Simulation summary

According to DFT (r2SCAN), Sr2Au9Zn3 (space group C222) has a nearest neighbours (Au–Zn) of 2.66 Å, a nearest neighbours (Zn–Zn) of 2.66 Å, a nearest neighbours (Au–Au) of 2.79 Å and a nearest neighbours (Sr–Au) of 3.04 Å.